| Formula | System | Theory | Remark | Result |
|---|---|---|---|---|
| Cl adsorbed on clean Ta(110), coverage 6.5 nm⁻² | 0.92 nm² cell | r2SCAN+rVV10 | - | mean Bader charge before the modification (surface Ta bonded to 2 Cl of the added atoms) -0.12 e; mean Bader charge after the modification (surface Ta bonded to 2 Cl of the added atoms) 0.30 e; mean length of the intact back bonds to Ta before the modification (surface Ta bonded to 2 Cl of the added atoms) 2.825 Å; mean length of the intact back bonds to Ta after the modification (surface Ta bonded to 2 Cl of the added atoms) 2.858 Å |
| H adsorbed on clean Co(0001), coverage 4.8 nm⁻² | 0.63 nm² cell | r2SCAN+rVV10 | - | mean Bader charge before the modification (surface Co bonded to 1 H of the added atoms) -0.02 e; mean Bader charge after the modification (surface Co bonded to 1 H of the added atoms) 0.08 e; mean length of the intact back bonds to Co before the modification (surface Co bonded to 1 H of the added atoms) 2.442 Å; mean length of the intact back bonds to Co after the modification (surface Co bonded to 1 H of the added atoms) 2.450 Å |
| 11.2 HCl nm⁻² on initially bare 4H-SiC(11-20) | 1.07 nm² cell | r2SCAN+rVV10 | a rebuilt layer, which a real surface needn't reach | mean Bader charge before the modification (surface C bonded to 1 H of the added atoms) -2.79 e; mean Bader charge after the modification (surface C bonded to 1 H of the added atoms) -2.24 e; mean length of the intact back bonds to Si before the modification (surface C bonded to 1 H of the added atoms) 1.818 Å; mean length of the intact back bonds to Si after the modification (surface C bonded to 1 H of the added atoms) 1.858 Å |
| rearranged m-ZrO2(001) slab with HF adsorbed on the bare surface at an areal density of 8.4 nm⁻² | 1.07 nm² cell | r2SCAN+rVV10 | a rebuilt layer, which a real surface needn't reach | mean Bader charge before the modification (surface O bonded to 1 H of the added atoms) -1.24 e; mean Bader charge after the modification (surface O bonded to 1 H of the added atoms) -1.27 e; mean length of the intact back bonds to Zr before the modification (surface O bonded to 1 H of the added atoms) 1.968 Å; mean length of the intact back bonds to Zr after the modification (surface O bonded to 1 H of the added atoms) 2.108 Å |
| I adsorbed on clean Nb(110), coverage 3.3 nm⁻² | 0.92 nm² cell | r2SCAN+rVV10 | - | mean Bader charge before the modification (surface Nb bonded to 1 I of the added atoms) -0.10 e; mean Bader charge after the modification (surface Nb bonded to 1 I of the added atoms) 0.07 e; mean length of the intact back bonds to Nb before the modification (surface Nb bonded to 1 I of the added atoms) 2.827 Å; mean length of the intact back bonds to Nb after the modification (surface Nb bonded to 1 I of the added atoms) 2.844 Å |
| restructured form of adsorbate-free C54-TiSi2(001) after adsorbing 11.5 F per nm² | 1.57 nm² cell | r2SCAN+rVV10 | a rebuilt layer, which a real surface needn't reach | mean Bader charge before the modification (surface Ti bonded to 1 F of the added atoms) 1.24 e; mean Bader charge after the modification (surface Ti bonded to 1 F of the added atoms) 1.35 e; mean length of the intact back bonds to Si, Ti before the modification (surface Ti bonded to 1 F of the added atoms) 2.682 Å; mean length of the intact back bonds to Si, Ti after the modification (surface Ti bonded to 1 F of the added atoms) 2.702 Å |
| initially bare monoclinic WO3(001), after adsorbing 1.8 HCl per nm² | 1.08 nm² cell | r2SCAN+rVV10 | - | mean Bader charge before the modification (surface W bonded to 1 Cl of the added atoms) 3.12 e; mean Bader charge after the modification (surface W bonded to 1 Cl of the added atoms) 3.10 e; mean length of the intact back bonds to O before the modification (surface W bonded to 1 Cl of the added atoms) 1.929 Å; mean length of the intact back bonds to O after the modification (surface W bonded to 1 Cl of the added atoms) 1.908 Å |
| H-terminated Si(111) (one H per top Si atom) with 3.5 HCl per nm² adsorbed | 1.15 nm² cell | r2SCAN+rVV10 | a rebuilt layer, which a real surface needn't reach | mean Bader charge before the modification (surface Si bonded to 1 H of the added atoms) 0.34 e; mean Bader charge after the modification (surface Si bonded to 1 H of the added atoms) 1.04 e |
| F-substituted fluorinated rutile GeO2(110) (1.9 O/nm² replaced, 2 F per O, starting from 5.6 terminal and 5.6 bridge-bonded F/nm²) | 1.07 nm² cell | r2SCAN+rVV10 | a rebuilt layer, which a real surface needn't reach; sensitive to the slab's thickness | mean Bader charge before the modification (surface Ge bonded to 1 F of the added atoms) 2.64 e; mean Bader charge after the modification (surface Ge bonded to 1 F of the added atoms) 2.66 e; mean length of the intact back bonds to F, O before the modification (surface Ge bonded to 1 F of the added atoms) 1.890 Å; mean length of the intact back bonds to F, O after the modification (surface Ge bonded to 1 F of the added atoms) 1.875 Å |
| initially clean cubic TaN(100) after adsorption of 1.3 H atoms per nm² | 0.77 nm² cell | r2SCAN+rVV10 | the starting surface has a lower form | mean Bader charge before the modification (surface Ta bonded to 1 H of the added atoms) 1.90 e; mean Bader charge after the modification (surface Ta bonded to 1 H of the added atoms) 2.04 e; mean length of the intact back bonds to N before the modification (surface Ta bonded to 1 H of the added atoms) 2.189 Å; mean length of the intact back bonds to N after the modification (surface Ta bonded to 1 H of the added atoms) 2.235 Å |
| GaAs (110) surface, bare before adsorption, with 8.9 × 10¹⁴ Br atoms/cm² adsorbed | 1.35 nm² cell | r2SCAN+rVV10 | a rebuilt layer, which a real surface needn't reach | mean Bader charge before the modification (lifted surface As bonded to 1 Br of the added atoms) -0.63 e; mean Bader charge after the modification (lifted surface As bonded to 1 Br of the added atoms) 0.40 e |
| H-terminated Ge(110) (one H per top Ge atom) with 2.2 HCl per nm² adsorbed | 1.36 nm² cell | r2SCAN+rVV10 | a rebuilt layer, which a real surface needn't reach | mean Bader charge before the modification (lifted surface Ge bonded to 1 H of the added atoms) 0.31 e; mean Bader charge after the modification (lifted surface Ge bonded to 1 H of the added atoms) 1.00 e; mean length of the intact back bonds to Ge before the modification (lifted surface Ge bonded to 1 H of the added atoms) 2.432 Å; mean length of the intact back bonds to Ge after the modification (lifted surface Ge bonded to 1 H of the added atoms) 2.408 Å |
| initially bare Al(100), after adsorbing 6.3 I per nm² | 1.27 nm² cell | r2SCAN+rVV10 | a rebuilt layer, which a real surface needn't reach | mean Bader charge before the modification (surface Al bonded to 1 I of the added atoms) 0.00 e; mean Bader charge after the modification (surface Al bonded to 1 I of the added atoms) 0.39 e; mean length of the intact back bonds to Al before the modification (surface Al bonded to 1 I of the added atoms) 2.842 Å; mean length of the intact back bonds to Al after the modification (surface Al bonded to 1 I of the added atoms) 2.879 Å |
| GaN(10-10), with one OH on each top Ga and one H on each top N, after adsorbing 8.1 HCl per nm² | 0.99 nm² cell | r2SCAN+rVV10 | a rebuilt layer, which a real surface needn't reach | mean Bader charge before the modification (lifted surface Ga bonded to 3 Cl of the added atoms) 1.75 e; mean Bader charge after the modification (lifted surface Ga bonded to 3 Cl of the added atoms) 1.73 e |
| fluorinated anatase TiO2(001) slab with 4.7 terminal F nm⁻², in which 4.7 O nm⁻² have been exchanged, each for 2 F | 1.28 nm² cell | r2SCAN+rVV10 | a rebuilt layer, which a real surface needn't reach | mean Bader charge before the modification (surface Ti bonded to 1 F of the added atoms) 2.36 e; mean Bader charge after the modification (surface Ti bonded to 1 F of the added atoms) 2.38 e; mean length of the intact back bonds to O before the modification (surface Ti bonded to 1 F of the added atoms) 1.946 Å; mean length of the intact back bonds to O after the modification (surface Ti bonded to 1 F of the added atoms) 1.942 Å |
| α-quartz SiO2(0001) with 9.7 F per nm², after adsorbing 2.8 HF per nm² | 1.44 nm² cell | r2SCAN+rVV10 | a rebuilt layer, which a real surface needn't reach | mean Bader charge before the modification (surface Si bonded to 1 F of the added atoms) 3.37 e; mean Bader charge after the modification (surface Si bonded to 1 F of the added atoms) 3.38 e; mean length of the intact back bonds to O before the modification (surface Si bonded to 1 F of the added atoms) 1.612 Å; mean length of the intact back bonds to O after the modification (surface Si bonded to 1 F of the added atoms) 1.605 Å |
| a rearranged form of hydroxylated tetragonal SrTiO3(001), SrO-ended, with OH that bridge two Sr and lattice OH, after replacing 0.8 OH per nm² by Br | 1.21 nm² cell | r2SCAN+rVV10 | - | mean Bader charge before the modification (surface Sr bonded to 1 Br of the added atoms) 1.63 e; mean Bader charge after the modification (surface Sr bonded to 1 Br of the added atoms) 1.62 e; mean length of the intact back bonds to O before the modification (surface Sr bonded to 1 Br of the added atoms) 2.613 Å; mean length of the intact back bonds to O after the modification (surface Sr bonded to 1 Br of the added atoms) 2.594 Å |
| initially bare (110) surface of rutile SnO2 after exchanging 1.6 oxygen atoms per square nanometer for 2 bromine atoms apiece | 1.29 nm² cell | r2SCAN+rVV10 | sensitive to the slab's thickness | mean Bader charge before the modification (surface Sn bonded to 1 Br of the added atoms) 2.55 e; mean Bader charge after the modification (surface Sn bonded to 1 Br of the added atoms) 2.47 e; mean length of the intact back bonds to O before the modification (surface Sn bonded to 1 Br of the added atoms) 2.081 Å; mean length of the intact back bonds to O after the modification (surface Sn bonded to 1 Br of the added atoms) 2.074 Å |
| initially bare amorphous InGaZnO4 surface at an adsorbed HBr coverage of 7.7 nm⁻² | 1.16 nm² cell | r2SCAN+rVV10 | a rebuilt layer, which a real surface needn't reach; one patch of a glass that a learned potential made | mean Bader charge before the modification (lifted surface In bonded to 2 Br of the added atoms) 1.84 e; mean Bader charge after the modification (lifted surface In bonded to 2 Br of the added atoms) 1.75 e; mean length of the intact back bonds to O before the modification (lifted surface In bonded to 2 Br of the added atoms) 2.001 Å; mean length of the intact back bonds to O after the modification (lifted surface In bonded to 2 Br of the added atoms) 2.206 Å |
| O adsorbed on clean Au(111), coverage 13.7 nm⁻² | 0.87 nm² cell | r2SCAN+rVV10 | a rebuilt layer, which a real surface needn't reach | mean Bader charge before the modification (lifted surface Au bonded to 4 O of the added atoms) -0.03 e; mean Bader charge after the modification (lifted surface Au bonded to 4 O of the added atoms) 1.16 e; mean length of the intact back bonds to Au before the modification (lifted surface Au bonded to 4 O of the added atoms) 2.899 Å; mean length of the intact back bonds to Au after the modification (lifted surface Au bonded to 4 O of the added atoms) 3.124 Å |
| a rearranged form of bare β-Si3N4(0001), after adsorbing 12.0 Cl per nm² | 1.50 nm² cell | r2SCAN+rVV10 | a rebuilt layer, which a real surface needn't reach | mean Bader charge before the modification (lifted surface Si bonded to 2 Cl of the added atoms) 3.14 e; mean Bader charge after the modification (lifted surface Si bonded to 2 Cl of the added atoms) 3.12 e; mean length of the intact back bonds to N before the modification (lifted surface Si bonded to 2 Cl of the added atoms) 1.814 Å; mean length of the intact back bonds to N after the modification (lifted surface Si bonded to 2 Cl of the added atoms) 1.728 Å |
| originally bare ZrN(100) in which 1.2 N per nm² were replaced by 3 Cl apiece | 0.84 nm² cell | r2SCAN+rVV10 | - | mean Bader charge before the modification (surface Zr bonded to 1 Cl of the added atoms) 1.99 e; mean Bader charge after the modification (surface Zr bonded to 1 Cl of the added atoms) 1.98 e; mean length of the intact back bonds to N before the modification (surface Zr bonded to 1 Cl of the added atoms) 2.264 Å; mean length of the intact back bonds to N after the modification (surface Zr bonded to 1 Cl of the added atoms) 2.268 Å |